{"compound": "Pd4TeSeS6", "space_group": "P1", "method": "GGA-PBEsol", "energy of mixing from Pd2SeS3 and Pd2TeS3 in the Pc structure [meV/atom]": 0.367}